First-principles data

an isolated pair of neutral N and Ni atoms, lowest electronic state found, spin-unrestricted
functional: scalar-relativistic CCSD(T)
remark: unlike r2SCAN's
difference between the numbers of majority- and minority-spin electrons at 1.3 Å: 1
difference between the numbers of majority- and minority-spin electrons at 1.4 Å: 1

neutral Fe atom interacting with a neutral Cu atom in vacuum, most stable electronic state found within the spin-unrestricted approach
functional: scalar-relativistic MP2
remark: unlike r2SCAN's
difference between the numbers of majority- and minority-spin electrons at 0.5 Å: 3
difference between the numbers of majority- and minority-spin electrons at 1.1 Å: 1
difference between the numbers of majority- and minority-spin electrons at 1.3 Å: 3
difference between the numbers of majority- and minority-spin electrons at 1.6 Å: 3
difference between the numbers of majority- and minority-spin electrons at 1.8 Å: 3
difference between the numbers of majority- and minority-spin electrons at 2 Å: 3